Computed values

Experiment gives BN (hexagonal, P63/mmc) an exciton binding energy of 130 meV. Experiment gives BN (zincblende, F-43m) a refractive index of 2.117 (nominally at 540-590 nm).
Q: What does G0W0+BSE give for BN [Fmm2]?
A: The binding energy of the lowest direct exciton is 0.735 eV, the energy of the lowest bright exciton is 5.850 eV and the refractive index at 589 nm with excitons is 2.088.

Q: What does HSE06+BSE give for Na2SrPbCl6 (sodium strontium lead chloride) [R3]?
A: The binding energy of the lowest direct exciton is 1.059 eV, the energy of the lowest bright exciton is 4.325 eV and the refractive index at 589 nm with excitons is 1.962.

Task: estimate the HSE06+BSE result for AgAl2C2Cl8CuO2 [P1] (+1.5% uniaxial strain along [010], other dimensions held).
Answer: binding energy of the lowest direct exciton 3.102 eV and energy of the lowest bright exciton 3.606 eV

Q: What does HSE06+BSE give for InCl2Br [C2/m] (+3% shear strain between [010] and [001])?
A: The binding energy of the lowest direct exciton is 1.290 eV, the energy of the lowest bright exciton is 3.455 eV and the refractive index at 589 nm with excitons is 2.013.

Q: What does HSE06+BSE give for C2CuN3 [Cmcm]?
A: The binding energy of the lowest direct exciton is 0.775 eV, the energy of the lowest bright exciton is 3.301 eV and the refractive index at 589 nm with excitons is 2.264.

Q: What does HSE06+BSE give for FOSb [R-3m]?
A: The binding energy of the lowest direct exciton is 0.651 eV, the energy of the lowest bright exciton is 4.213 eV and the refractive index at 589 nm with excitons is 2.289.

Task: estimate the HSE06+BSE result for Li4TiS4 (lithium titanium sulfide) [I-42m].
Answer: binding energy of the lowest direct exciton 1.529 eV and energy of the lowest bright exciton 2.684 eV

Task: estimate the HSE06+BSE result for BaGeAs2O8 [C2/m] (+0.5% biaxial strain in the (001) plane).
Answer: binding energy of the lowest direct exciton 0.733 eV, energy of the lowest bright exciton 4.450 eV and refractive index at 589 nm with excitons 1.846

Q: What does HSE06+BSE give for RbTlBa2Br6 (rubidium thallium barium bromide) [R3] (on the lattice of KTlBa2Br6)?
A: The binding energy of the lowest direct exciton is 1.021 eV, the energy of the lowest bright exciton is 4.219 eV and the refractive index at 589 nm with excitons is 1.996.

Experimentally, unstrained BeO (hexagonal, P63mc) has a refractive index of 1.719 (293 K). Experimentally, unstrained BeO (wurtzite, P63mc) has an exciton binding energy of 175 meV, or 0.175 eV.
Task: estimate the HSE06+BSE result for wurtzite BeO [P63mc] (+2% biaxial strain in the (10-10) plane).
Answer: binding energy of the lowest direct exciton 0.637 eV, energy of the lowest bright exciton 8.519 eV and refractive index at 589 nm with excitons 1.796

Task: estimate the HSE06+BSE result for AcKSe2 (actinium potassium selenide) [R-3m].
Answer: binding energy of the lowest direct exciton 0.482 eV, energy of the lowest bright exciton 3.087 eV and refractive index at 589 nm with excitons 2.503

Measurements on CdF2 (Fm-3m) find a refractive index of 1.56 (at 589 nm, 298 K).
Q: What does G0W0+BSE give for fluorite CdF2 [Fm-3m]?
A: The binding energy of the lowest direct exciton is 0.702 eV and the refractive index at 589 nm with excitons is 1.628.

When unstrained BaO3Ti (P4mm) is measured, the refractive index is 2.4 (average).
Task: estimate the HSE06+BSE result for rhombohedral BaO3Ti [R3m] (-1.6% uniaxial strain along [1-100]).
Answer: binding energy of the lowest direct exciton 0.417 eV and refractive index at 589 nm with excitons 2.452

Task: estimate the G0W0+BSE result for Ba2SrWO6 (barium strontium tungsten oxide) [Fm-3m].
Answer: binding energy of the lowest direct exciton 0.878 eV and refractive index at 589 nm with excitons 2.180

Q: What does HSE06+BSE give for Cs2RbInF4 (cesium rubidium indium fluoride) [P2/m]?
A: The binding energy of the lowest direct exciton is 1.225 eV, the energy of the lowest bright exciton is 3.252 eV and the refractive index at 589 nm with excitons is 1.913.

Q: What does HSE06+BSE give for Rb2AuI (rubidium gold iodide) [Fm-3m]?
A: The binding energy of the lowest direct exciton is 0.724 eV, the energy of the lowest bright exciton is 2.608 eV and the refractive index at 589 nm with excitons is 2.529.

Q: What does HSE06+BSE give for CaClO [C2/m]?
A: The binding energy of the lowest direct exciton is 3.049 eV.

When unstrained O2Si (amorphous) is measured, the refractive index is 1.46 (infrared). When unstrained O2Si (α-quartz, P3121) is measured, the exciton binding energy is 0.6 eV (single crystal, approximate, absorption edge minus first exciton peak).
Q: What does HSE06+BSE give for orthorhombic tridymite (O2Si) [C2221] (-0.5% biaxial strain in the (001) plane)?
A: The binding energy of the lowest direct exciton is 1.358 eV and the refractive index at 589 nm with excitons is 1.543.

Q: What does G0W0+BSE give for CuK5O2Te [P4/mmm]?
A: The binding energy of the lowest direct exciton is 1.444 eV.

Task: estimate the HSE06+BSE result for GaVO4 (gallium vanadium oxide) [Cmcm].
Answer: binding energy of the lowest direct exciton 1.127 eV, energy of the lowest bright exciton 3.702 eV and refractive index at 589 nm with excitons 2.148

Experimentally, F2Mg (P42/mnm) has a refractive index of 1.384 (middle of the visible).
Q: What does G0W0+BSE give for rutile F2Mg (started as Pnnm)?
A: The binding energy of the lowest direct exciton is 1.761 eV, the energy of the lowest bright exciton is 10.55 eV and the refractive index at 589 nm with excitons is 1.380.

In the lab, unstrained MgSO4 (rhombic) shows a refractive index of 1.56 (at 589 nm).
Task: estimate the HSE06+BSE result for MgSO4 [I-4] (+1% uniaxial strain along [001], other dimensions held).
Answer: binding energy of the lowest direct exciton 2.030 eV and refractive index at 589 nm with excitons 1.490

Q: What does HSE06+BSE give for pyrite-type O2Zn?
A: The binding energy of the lowest direct exciton is 1.061 eV, the energy of the lowest bright exciton is 3.583 eV and the refractive index at 589 nm with excitons is 1.903.

Task: estimate the HSE06+BSE result for Cs2TiF6 (cesium titanium fluoride) [P-3m1].
Answer: binding energy of the lowest direct exciton 3.543 eV, energy of the lowest bright exciton 4.259 eV and refractive index at 589 nm with excitons 1.672

Q: What does HSE06+BSE give for RbCaCO3F [P-6m2]?
A: The binding energy of the lowest direct exciton is 2.037 eV and the refractive index at 589 nm with excitons is 1.660.

Task: estimate the HSE06+BSE result for CS2 [Cmce] (at 3 GPa).
Answer: binding energy of the lowest direct exciton 1.256 eV

Task: estimate the HSE06+BSE result for wolframite-type ScNbO4 [P2/c].
Answer: binding energy of the lowest direct exciton 0.644 eV, energy of the lowest bright exciton 4.650 eV and refractive index at 589 nm with excitons 2.341

Experimentally, N2 (solid) at ambient pressure has a refractive index of 1.22 (4 K).
Q: What does HSE06+BSE give for N [Immm] (at 1.5 GPa)?
A: The binding energy of the lowest direct exciton is 5.299 eV, the energy of the lowest bright exciton is 7.401 eV and the refractive index at 589 nm with excitons is 1.502.

Task: estimate the HSE06+BSE result for TlScF6 [R-3] (+3.6% uniaxial strain along [0001]).
Answer: binding energy of the lowest direct exciton 1.816 eV, energy of the lowest bright exciton 4.456 eV and refractive index at 589 nm with excitons 1.695

Q: What does HSE06+BSE give for AsO6SbSc2 [R3m]?
A: The binding energy of the lowest direct exciton is 0.604 eV, the energy of the lowest bright exciton is 4.784 eV and the refractive index at 589 nm with excitons is 2.192.

Q: What does G0W0+BSE give for LaAlH6 (lanthanum aluminum hydride) [Fm-3m] (remark: doubtful)?
A: The binding energy of the lowest direct exciton is 1.102 eV and the refractive index at 589 nm with excitons is 1.927.

Q: What does HSE06+BSE give for GeH2S [Cm]?
A: The binding energy of the lowest direct exciton is 0.566 eV, the energy of the lowest bright exciton is 2.806 eV and the refractive index at 589 nm with excitons is 2.730.